Computed values

aqueous [Au(S2O3)(H2O)]⁻, linear, singlet, ligand bound by 1 S; ligand, in any protonation state: thiosulfate; B3LYP-D4/C-PCM with no outer waters; bond length from Au to the ligand's S 2.272 Å; bond length from Au to water 2.154 Å
aqueous [Au(S2O3)2]³⁻, linear, singlet, ligand bound by 2 S; ligand, in any protonation state: thiosulfate; B3LYP-D4/C-PCM with no outer waters; bond length from Au to the ligand's S 2.331 Å